Simulation summary

Calculations on Ag1 La1 Mo2 O8 (No. 82) with SevenNet-l3i5 (machine-learned potential) (remark: without LO-TO splitting) yield a maximum zone-center phonon frequency (no LO-TO splitting) of 826 cm-1.